With DFT-PBEsol, we obtain for a 2D slab of GeBiSbS$_4$ (remark: doubtful) an E$_{vac}$ − E$_F$ of 5.98 eV.
With DFT-PBEsol, we obtain for a sheet of YCI (+2.25% uniaxial strain along a shortest lattice vector, other dimensions held) an E$_{vac}$ − E$_F$ of 4.44 eV.
Calculations on a sheet of WS2 (+2% biaxial strain in its plane) with DFT-PBEsol yield an E$_{vac}$ − E$_F$ of 5.69 eV.
Calculations on a 2D slab of WNbS$_4$ with DFT (LDA) yield an E$_{vac}$ − E$_F$ of 6.18 eV.